Crystal  Space group  Case  Functional  Result  experimental value
TiHf3O8  Immm  at the lattice parameters of Hf3SiO8  DD-r2SCANH  calculated minimum vertical band gap 5.182 eV  -
SnPdZr  F-43m  -  GGA-PBEsol  calculated minimum vertical band gap 1.025 eV  -
PtS2  P63mc  -  r2SCAN+rVV10  calculated minimum vertical band gap 1.263 eV  -
GaIn2Cd3P3Se3  Cm  external pressure of 3 GPa  GGA-PBEsol  calculated minimum vertical band gap 0.725 eV  -
BaSrMgTe3  Cmcm  on the lattice of BaCaMgTe3  HSE06  calculated minimum vertical band gap 2.291 eV  -
magnesium hexafluorostannate (MgSnF6)  R-3  -  r2SCAN-L  calculated minimum vertical band gap 5.583 eV  -
InGeS3  C2/m  -1% equibiaxial strain in (001)  HSE06+D3(BJ)  calculated minimum vertical band gap 1.931 eV  -
AlGaZnSe3Te  P1  -  LDA  calculated minimum vertical band gap 1.546 eV  -
InB3N4  P-4m2  -  LDA  calculated minimum vertical band gap 1.521 eV  -
PbCs2BrI3  Immm  +0.8% equibiaxial strain in (001)  HSE06  calculated minimum vertical band gap 2.515 eV  -
CaSiF6  Fm-3m  -  HSE06  calculated minimum vertical band gap 9.658 eV; Hill-averaged shear modulus GH 28.86 GPa; Hill-averaged Young's modulus 75.77 GPa; elastic constant C11 171.8 GPa; elastic constant C12 15.29 GPa; elastic constant C44 12.54 GPa  -
Na3Cs3P2  R-3m  -  SCAN0  calculated minimum vertical band gap 1.816 eV  -
Sr2Ca2SbBiO  I4mm  -  DD-r2SCANH  calculated minimum vertical band gap 1.877 eV  -
NbRuBi  F-43m  -  revPBE0  calculated minimum vertical band gap 2.874 eV  -
PbHgSSe  P63mc  -  LDA  calculated minimum vertical band gap 0.938 eV  -
sphalerite (zinc sulfide)  -  -3% equibiaxial strain in (111)  WC  calculated minimum vertical band gap 1.999 eV  ZnS (sphalerite, F-43m): band gap = 3.8 eV (p-type)